HgCdTe2 (space group Pbam) | HSE06 hybrid DFT | calculated band gap 1.05 eV